Calculated properties

- CaAg2Ge2 [#139]: r2SCAN N(E) within ~0.2 eV of EF 0.283 states/eV per atom
- BaCaN4 [#5], (001) in-plane biaxial strain of -1%: HSE06 (remark: doubtful: the k-mesh, or the interpolation on it, may be too coarse) frequency of the lowest Γ-point optical mode (negative values denote imaginary frequencies) 124.4 cm-1